Calculated properties

r²SCAN gives Y₇ThN₈ in Fm3̄m a bulk modulus K of 171 GPa.
G0W0 with spin-orbit coupling gives Al₂Te₃ in P2₁/c a calculated bandgap energy of 2.85 eV. As measured, Al2Te3 (phase not stated) has a band gap of 2.4 eV.
the study of adsorption in HSE06+D4 (starting from r2SCAN's structures) predicts that the (001) surface of LiBiO₃ in C2/m (slab: large) has an OH adsorption energy (HSE06+D4) of 2.47 eV.
HSE06 with spin-orbit coupling gives NiHfS2 in P3m1 a difference between the direct and fundamental band gaps (HSE06+SOC) of 0.43 eV and a HSE06 band gap reduction due to spin-orbit coupling of 0.01 eV.
r²SCAN predicts that Ca₇Pb₂Ge₇F₄₈ in R3 has a V/N of 15.5 Å³ per atom.
r²SCAN predicts that Tb2O3 in C2/m has a formation enthalpy of -3.85 eV atom⁻¹. As measured, Tb2O3 (Ia-3) has a formation enthalpy of -445.5 kcal/mol (298 K).
r2SCAN+U gives Ac4FeAl3O12 in R-3m a shear elastic modulus of 125 GPa and a Young's modulus of elasticity of 310 GPa.
r²SCAN predicts that La4CuAu2As8 in C2 has a formation enthalpy of -0.95 eV atom⁻¹.